hydrolytic Si–O scission aided by NH3(aq) in the Si(OSiH3)(CH3)2-OSiH3 cluster representing a low-k SiCOH dielectric, 3 added explicit waters, c(etchant) = 1 mol/L, along the associative path / r2SCAN-D4/SMD//B3LYP-D4 (remark: this method missed its lab check) / Gibbs energy of the reactant complex relative to the separated reactants (25 °C): 31.3 kJ/mol / Gibbs energy of the first transition state relative to the separated reactants (Si-O forms and H transfer, 25 °C): 69.6 kJ/mol / Gibbs energy of the intermediate relative to the separated reactants (adduct, 25 °C): 70.4 kJ/mol / Gibbs energy of the second transition state relative to the separated reactants (Si-O breaks, 25 °C): 81.1 kJ/mol / Gibbs energy of the product complex relative to the separated reactants (25 °C): 20.3 kJ/mol
Si-Ge bond-breaking step in wet etching of SiGe (modeled by the SiH2(GeH3)-GeH3 cluster) by liquid water, pure water, 2 explicit water molecules added, direct reaction, no adduct formed / ωB97M-V/SMD//B3LYP-D4 (remark: this method missed its lab check) / Gibbs energy of the reactant complex relative to the separated reactants (25 °C): 19.4 kJ/mol / Gibbs energy of the intermediate relative to the separated reactants (with the bond broken and a new group on the center, 25 °C): 108.4 kJ/mol / Gibbs energy of the product complex relative to the separated reactants (25 °C): -31.6 kJ/mol
aqueous cleavage of the Si-Si bond of Si(OH)3-SiH2CH3 (a cluster model of carbon-doped silicon) by HF, 3 added explicit waters, c(etchant) = 1 mol/L, along the associative path / DLPNO-CCSD(T)/CBS//B3LYP-D4 plus ωB97M-V/SMD solvation (remark: this method missed its lab check) / Gibbs energy of the reactant complex relative to the separated reactants (25 °C): 25.5 kJ/mol / Gibbs energy of the first transition state relative to the separated reactants (Si-F forms, 25 °C): 64.8 kJ/mol / Gibbs energy of the intermediate relative to the separated reactants (adduct, 25 °C): 60.8 kJ/mol / Gibbs energy of the second transition state relative to the separated reactants (Si-Si breaks and 3 H transfers, 25 °C): 112.5 kJ/mol / Gibbs energy of the product complex relative to the separated reactants (25 °C): -118.2 kJ/mol
reaction of the OH⁻ anion with Si(OSiH3)F2–OSiH3 (model compound for SiO2) that cleaves the Si–O linkage in water, A-type (associative) path, +1 explicit H2O, 1 M etchant / ωB97M-V/C-PCM//B3LYP-D4 (remark: this method missed its lab check; with so few waters the separated reactants lie too high, so the etchant seems too reactive) / Gibbs energy of the reactant complex relative to the separated reactants (25 °C): 13.9 kJ/mol / Gibbs energy of the intermediate relative to the separated reactants (adduct, 25 °C): -98.9 kJ/mol / Gibbs energy of the second transition state relative to the separated reactants (Si-O breaks and H transfer, 25 °C): -35.5 kJ/mol / Gibbs energy of the product complex relative to the separated reactants (25 °C): -89.9 kJ/mol
Si-N bond-breaking reaction in wet etching of silicon nitride by aqueous HF plus H3O⁺ (cluster model Si(OH)3-N(SiH3)2), with 3 extra water molecules treated explicitly, 1 mol L⁻¹ preassembled etchant, via an associative pathway / r2SCAN-D4/SMD//B3LYP-D4 (remark: this method missed its lab check) / Gibbs energy of the reactant complex relative to the separated reactants (25 °C): 16.7 kJ/mol
silicon–oxygen bond rupture by F⁻ together with NH4⁺ in water for the Si(CH3)2(OH)–OSi(OH)3 cluster representing a low-k organosilicate, with 3 extra water molecules treated explicitly, 1 mol L⁻¹ preassembled etchant, via an associative pathway / ωB97M-V/C-PCM//B3LYP-D4 (remark: this method missed its lab check) / Gibbs energy of the reactant complex relative to the separated reactants (25 °C): 1.5 kJ/mol / Gibbs energy of the first transition state relative to the separated reactants (Si-F forms, 25 °C): 67.0 kJ/mol / Gibbs energy of the intermediate relative to the separated reactants (adduct, 25 °C): 48.7 kJ/mol / Gibbs energy of the second transition state relative to the separated reactants (Si-O breaks and H transfer, 25 °C): 64.2 kJ/mol / Gibbs energy of the product complex relative to the separated reactants (25 °C): 25.0 kJ/mol
Sc-O bond breaking by H3PO4(aq) in Sc2O3 modeled as a Sc(OH)F(H2O)-OSc(OH)2(H2O) cluster, extra explicit waters: 3, etchant: 1 M, path: new group binds to the metal first / r2SCAN-D4/SMD//B3LYP-D4 (remark: this method missed its lab check; includes the metal's uptake of water; the metal may hold too few waters; forms with a further bridge, which can be much lower, were left out) / Gibbs energy of the reactant complex relative to the separated reactants (25 °C): -125.5 kJ/mol / Gibbs energy of the first transition state relative to the separated reactants (Sc-O forms, 25 °C): -115.0 kJ/mol / Gibbs energy of the first intermediate relative to the separated reactants (with the bond whole and a new group other than water on the metal, 25 °C): -154.6 kJ/mol / Gibbs energy of the second transition state relative to the separated reactants (Sc-O forms, 25 °C): -132.0 kJ/mol / Gibbs energy of the second intermediate relative to the separated reactants (with the bond whole and a new group other than water on the metal, 25 °C): -155.2 kJ/mol
oxidation of the Si-C bond in Si(OH)2F-CH3 (a low-k organosilicate cluster model) by HO2⁻ in aqueous solution, 3 additional explicit water molecules, 1 M etchant, stepwise oxidation / DLPNO-CCSD(T)/CBS//B3LYP-D4 plus ωB97M-V/SMD solvation (remark: this method missed its lab check) / Gibbs energy of the reactant complex relative to the separated reactants (25 °C): -16.5 kJ/mol / Gibbs energy of the first transition state relative to the separated reactants (Si-O forms, 25 °C): 18.8 kJ/mol / Gibbs energy of the intermediate relative to the separated reactants (adduct, 25 °C): -8.3 kJ/mol / Gibbs energy of the second transition state relative to the separated reactants (C-O forms, Si-C breaks, O-O breaks and H transfer, 25 °C): 87.9 kJ/mol / Gibbs energy of the product complex relative to the separated reactants (25 °C): -349.1 kJ/mol
the aqueous cleavage of the Ge-O bond of GeH3-OH by water, 3 further explicit waters, in pure water, associative path / PBE0-D3(BJ)/SMD//B3LYP-D4 (remark: this method missed its lab check) / Gibbs energy of the reactant complex relative to the separated reactants (25 °C): 10.1 kJ/mol / Gibbs energy of the intermediate relative to the separated reactants (adduct, 25 °C): 90.0 kJ/mol / Gibbs energy of the second transition state relative to the separated reactants (Ge-O breaks and 2 H transfers, 25 °C): 91.6 kJ/mol / Gibbs energy of the product complex relative to the separated reactants (25 °C): 8.2 kJ/mol
Si-O bond-breaking step in wet etching of SiO2 (modeled by the Si(OH)F2-OSiH3 cluster) by liquid water, no additional explicit waters, 1 M etchant, associative pathway / LC-ωPBE-D3(BJ)/SMD//B3LYP-D4 (remark: this method missed its lab check) / Gibbs energy of the reactant complex relative to the separated reactants (25 °C): 3.1 kJ/mol / Gibbs energy of the first transition state relative to the separated reactants (Si-O forms, 25 °C): 35.3 kJ/mol / Gibbs energy of the intermediate relative to the separated reactants (adduct, 25 °C): 32.1 kJ/mol / Gibbs energy of the second transition state relative to the separated reactants (Si-O breaks and H transfer, 25 °C): 118.7 kJ/mol / Gibbs energy of the product complex relative to the separated reactants (25 °C): 22.9 kJ/mol
the aqueous cleavage of the Si-O bond of Si(OH)3-OPO(OH)2 (a cluster model of phosphosilicate glass) by two HF, 3 further explicit waters, etchant at 1 mol/L, its parts already together, associative path / PBE0-D3(BJ)/SMD//B3LYP-D4 (remark: this method missed its lab check) / Gibbs energy of the reactant complex relative to the separated reactants (25 °C): -11.9 kJ/mol / Gibbs energy of the first transition state relative to the separated reactants (Si-F forms and H transfer, 25 °C): 23.0 kJ/mol / Gibbs energy of the intermediate relative to the separated reactants (adduct, 25 °C): -18.1 kJ/mol / Gibbs energy of the second transition state relative to the separated reactants (Si-O breaks, 25 °C): 5.2 kJ/mol / Gibbs energy of the product complex relative to the separated reactants (25 °C): -39.4 kJ/mol
Si–Si bond cleavage by aqueous OH⁻ at the (111)-like SiH-Si corner site of the H-terminated Si10 cage cluster, 3 added explicit waters, c(etchant) = 1 mol/L, along the associative path / LC-ωPBE-D3(BJ)/SMD//B3LYP-D4 (remark: this method missed its lab check) / Gibbs energy of the reactant complex relative to the separated reactants (25 °C): 30.2 kJ/mol / Gibbs energy of the first transition state relative to the separated reactants (Si-O forms, 25 °C): 64.5 kJ/mol / Gibbs energy of the first intermediate relative to the separated reactants (adduct, 25 °C): 48.5 kJ/mol / Gibbs energy of the second intermediate relative to the separated reactants (with the bond broken and a new group on the center, 25 °C): 47.8 kJ/mol / Gibbs energy of the third transition state relative to the separated reactants (H transfer, 25 °C): 76.2 kJ/mol / Gibbs energy of the product complex relative to the separated reactants (25 °C): -32.6 kJ/mol
aqueous-phase H3O⁺-promoted hydrolysis of the Si–O linkage in a Si(OH)3-OSi(NH2)3 cluster representing silicon oxynitride, 3 added explicit waters, c(etchant) = 1 mol/L, along the associative path / ωB97M-V/SMD//B3LYP-D4 (remark: this method missed its lab check) / Gibbs energy of the reactant complex relative to the separated reactants (25 °C): -21.9 kJ/mol / Gibbs energy of the first transition state relative to the separated reactants (Si-O forms and 2 H transfers, 25 °C): 51.4 kJ/mol / Gibbs energy of the intermediate relative to the separated reactants (adduct, 25 °C): 30.1 kJ/mol / Gibbs energy of the second transition state relative to the separated reactants (Si-O breaks, 25 °C): 70.5 kJ/mol / Gibbs energy of the product complex relative to the separated reactants (25 °C): -1.6 kJ/mol
reaction of the OH⁻ anion with Ti(OH)3–OTi(OH)3 (model compound for TiO2) that cleaves the Ti–O linkage in water, hydrolysis in 1 M etchant with 4 extra explicit solvent waters / r2SCAN-D4/SMD//B3LYP-D4 (remark: this method missed its lab check; includes the metal's uptake of water; the metal may hold too few waters; forms with a further bridge, which can be much lower, were left out) / Gibbs energy of the reactant complex relative to the separated reactants (25 °C): -52.1 kJ/mol / Gibbs energy of the transition state relative to the separated reactants (Ti-O breaks, 25 °C): -10.4 kJ/mol / Gibbs energy of the product complex relative to the separated reactants (25 °C): -24.1 kJ/mol
Si-O bond-breaking step in wet etching of SiO2 (modeled by the Si(OSiH3)(OH)2-OSiH3 cluster) by liquid water, no additional explicit waters, 1 M etchant, associative pathway / PBE0-D3(BJ)/SMD//B3LYP-D4 (remark: this method missed its lab check) / Gibbs energy of the reactant complex relative to the separated reactants (25 °C): 5.3 kJ/mol / Gibbs energy of the first transition state relative to the separated reactants (Si-O forms, 25 °C): 106.9 kJ/mol / Gibbs energy of the intermediate relative to the separated reactants (adduct, 25 °C): 97.8 kJ/mol / Gibbs energy of the second transition state relative to the separated reactants (Si-O breaks and H transfer, 25 °C): 140.1 kJ/mol / Gibbs energy of the product complex relative to the separated reactants (25 °C): 30.8 kJ/mol
reaction of the HF2⁻ anion with Ge(OGeH3)2(OH)–OGeH3 (model compound for GeO2) that cleaves the Ge–O linkage in water, 3 added explicit waters, c(etchant) = 1 mol/L, along the associative path / r2SCAN-D4/SMD//B3LYP-D4 (remark: this method missed its lab check) / Gibbs energy of the reactant complex relative to the separated reactants (25 °C): 9.6 kJ/mol / Gibbs energy of the first transition state relative to the separated reactants (Ge-F forms, 25 °C): 32.6 kJ/mol / Gibbs energy of the first intermediate relative to the separated reactants (adduct, 25 °C): 4.8 kJ/mol / Gibbs energy of the second intermediate relative to the separated reactants (adduct, 25 °C): 5.8 kJ/mol / Gibbs energy of the product complex relative to the separated reactants (25 °C): -10.9 kJ/mol